monoclinic LiSnCl3 (Pm) by SOGGA -> electron effective mass 0.70 m₀
A15 Ta3Sb by r2SCAN -> calculated density 15.04 g/cm3, nearest-neighbor distance averaged over all atoms 2.715 Å, unit cell dimension a 5.275 Å, average nearest-neighbor distance at the 14-coordinate Ta site 3.065 Å [experiment: a = 5.259 Å (A15)]
tetragonal BaAuSn3 (I4mm), -2% biaxial strain parallel to (001) by HSE06 -> density of states N(E) averaged over approximately EF ± 0.2 eV 0.204 states/eV per atom
monoclinic MgTiGe2O7 (C2) by HSE06 -> ΔEf -2.38 eV atom⁻¹
trigonal Nb10Si7 (P-31m) by HSE06 -> calculated electronic band gap 0.00 eV
AgMn2GaTe4 (I-42m) by PBEsol+DMFT (remark: not the ground state) -> calculated electronic band gap 0.56 eV
trigonal KZnInCl6 (P312) by SevenNet-0 (machine-learned potential) -> bulk modulus B 16 GPa
monoclinic Mn5B2 (C2/c), +3% strain along the [010] axis, no transverse cell relaxation by r2SCAN -> density of states N(E) averaged over approximately EF ± 0.4 eV 0.586 states/eV per atom, degree of spin polarisation around EF -23.28 %, largest local magnetic moment (spin contribution) 3.242 Bohr magnetons, strain energy 17.75 meV/atom, uniaxial stress σ (positive in tension) 4.506 GPa